compound; symmetry; case; functional; remark; result
cubic Ag3TaSe4; P-43m, no. 215; -; AM05; -; cell volume per atom 29.0 A^3/atom
orthorhombic ZrPdAl; Imma, no. 74; -; r2SCAN; -; cell volume per atom 17.0 A^3/atom
tetragonal KAg2PS4; I-42m, no. 121; -; HSE06; -; E_f -0.59 eV atom⁻¹
monoclinic Rb2YScS4; P2/m, no. 10; -; r2SCAN; -; static k value 12.7
tetragonal GdSeF; P4/nmm, no. 129; -; HSE06; -; E_f -3.05 eV atom⁻¹
orthorhombic In2Ga3AsP4; Imm2, no. 44; -; PBEsol; without LO-TO splitting; highest phonon wavenumber at q = 0 (without LO–TO splitting) 356 cm^-1
Ba3SSe2; Immm; -; GW (G0W0@r2SCAN); -; calculated direct band gap 3.579 eV
orthorhombic MgLa2; Cmcm, no. 63; +1% biaxial strain parallel to (001), zero out-of-plane strain; HSE06; -; calculated VBM–CBM gap 0.00 eV
orthorhombic Al3As2Bi; Imm2, no. 44; constrained to the Al3As2Sb lattice; PBEsol; without LO-TO splitting; highest phonon wavenumber at q = 0 (without LO–TO splitting) 362 cm^-1
LiHg2TlSe4; I-42m; -; PET-MAD-S 1.6 (machine-learned potential); -; "elastic stiffness coefficient c44 19.55 GPa; largest normal-mode wavenumber at the simulation cell's Brillouin-zone center 326.8 cm^-1; VRH Poisson's ratio 0.347; longitudinal wave speed cL in a polycrystal 2.823 km s⁻¹; polycrystalline transverse sound velocity 1.367 km s⁻¹; θD from the mean sound velocity 149.6 K"
tetragonal MgGdPtGe2; I-4m2, no. 119; -; HSE06; -; "density of electronic states g(E) within roughly 0.2 eV on either side of the Fermi level 0.175 states/eV per atom; spin polarization P close to the Fermi level -11.11 %; Voigt–Reuss–Hill shear modulus 59.14 GPa; E_Hill 149.4 GPa; elastic stiffness coefficient c11 168.5 GPa; elastic stiffness coefficient c12 63.93 GPa"
BaTaO3; Pm-3m; -; PBEsol; -; density of electronic states g(E) within roughly 0.4 eV on either side of the Fermi level 0.229 states/eV per atom